First-principles data

LDA predicts that the (11-20) surface of CaZrNi2Sb2 (R3m) (4.3 Å film) has an electron affinity of 3.32 eV.